Computed values

[rev-vdW-DF2] α-cristobalite SiO₂(101) surface with 4.9 single silanol groups per nm², band of the O-H stretch of OH bonded to Hf and Si (one mode per cell) at the reacting site after the step Hf-O-H* + Hf(NMe2)4 → Hf-O-Hf(NMe2)3* + HNMe2 (earlier: HfCl4 binds at O-H and loses Cl as HCl, then H2O replaces the grafted group's Cl with OH, releasing HCl (three times)), cell covering 1.6 square nanometres (remark: the product may have lower forms): average interatomic distance in the bonds that stretch = 0.985 angstrom
[DFT (PBEsol)] (0001)-oriented β-Si₃N₄ with 6.0 NH₂ and 6.0 NH surface species per nm², band of the N-C stretch of CH2 bonded to C and N (mixed with the N-C stretch of CH3 bonded to N; the higher in wavenumber of 2 such; one mode per cell) at the reacting site before the step N-Hf(NH2)(NEtMe)2* + NH3 → N-Hf(NH2)2(NEtMe)* + HNEtMe (earlier: Hf(NEtMe)4 binds at N-H and loses NEtMe as HNEtMe, then NH3 replaces the grafted group's NEtMe with NH2, releasing HNEtMe), cell covering 1.5 square nanometres: average interatomic distance in the bonds that stretch = 1.450 angstrom
[r2SCAN+rVV10] Si(100)-(2×1), with one H on each dimer atom, band of the B-B stretch of BH2 bonded to B (mixed with the skeletal bend at Si bonded to B and three Si; one mode per cell) at the reacting site after the step Si-H* + B2H6 → Si-B2H5* + H2, 1.2 nm² cell (remark: the product may have lower forms): average interatomic distance in the bonds that stretch = 1.762 angstrom, Cartesian spring constant between the bonded atoms along the internuclear axis = 8.6 eV/Å², weight of the assigned motion in the band = 57 %
[DFT (PBEsol)] hydroxylated monoclinic HfO2(-111), with 2.3 terminal OH and 2.3 bridging OH per nm², band of the O-H stretch of hydrogen-bonded OH bonded to two Hf (the 2nd highest in wavenumber of 3 such; one mode per cell) at the reacting site after the step O-H* + TiCl4 → O-TiCl3* + HCl, 1.3 nm² cell (remark: the product may have lower forms): average interatomic distance in the bonds that stretch = 1.023 angstrom